formula; symmetry; theory; remark; highest optical phonon frequency at Γ [1/cm]
LiScTiCoCu2Al3; Pm, No. 6; GGA-PBEsol; without LO-TO splitting; 409
Pd4Ag2ZnCd; P4/mmm, No. 123; GGA-PBEsol; without LO-TO splitting; 214
NbVB6; Cm, No. 8; MACE-MPA-0 (machine-learned potential); without LO-TO splitting; 803
Ag4Cu2Sn2SOTe6; Cm; MACE-MPA-0 (machine-learned potential); without LO-TO splitting; 418
CaOsCoC2; I-4m2, No. 119; PET-OMat-S (machine-learned potential); without LO-TO splitting; 569
CaRhBr6; R-3, No. 148; SevenNet-l3i5 (machine-learned potential); without LO-TO splitting; 192
FeAl4; I4/m, No. 87; HSE; without LO-TO splitting; 410
Mg5BeNiS8; Immm, No. 71; PET-MAD-S 1.6 (machine-learned potential); without LO-TO splitting; 421